Computed values

r2SCAN gives Au2LaSb (Pmmn) a L* of 77, a colour parameter a* of -1, a CIE 1976 b* coordinate of 6 and a chroma in the CIE L*a*b* colour space of 6.

r2SCAN+rVV10 predicts that EuRbPSe4 (P2_1/m) has a CBM effective mass of 1.00 m_0.

r2SCAN predicts that Rh5Zr4Mg (P4/mmm) has an unscreened free-carrier plasma energy ħω_p of 4.74 eV, a minimum principal-axis bare plasma energy ħω_p,min of 3.02 eV, a lowest plasmon energy of 11.72 eV, a −ε′/ε″ (633 nm) of 0.16, a fraction of incident sunlight absorbed by an opaque specimen of 42 % and a fraction of daylight transmitted by a 10-nm-thick film of 37 %.

r2SCAN gives Ti3AuS6 (R-3) a spectral reflectance R(λ) at 450 nm of 30 %, a spectral reflectance R(λ) at 550 nm of 38 %, a spectral reflectance R(λ) at 633 nm of 33 % and a spectral reflectance R(λ) at 650 nm of 33 %.